Calculated properties

1. Zr3CoAl3Si2 (P-62m): r²SCAN net magnetic moment 0.2 μB/atom
2. ScAgIn (P-6m2): r²SCAN net magnetic moment 0.1 μB/atom
3. CoAuSb6 (C2/m): r²SCAN+rVV10 net magnetic moment 0.1 μB/atom
4. Cr2ZrSbO8 (Cmmm): r²SCAN+U net magnetic moment 0.4 μB/atom